First-principles data

ScTaIn2As2 [F222], +2.25% biaxial strain in the (001) plane / DFT-PBEsol / longest distance from As to its first shell of neighbours 3.139 Å / strain normal to the (001) plane -1.076 %